Computed values

hybrid DFT (HSE06) gives Ir₃Si₂ (space group C2/m, no. 12) a calculated energy band gap of 0.00 eV.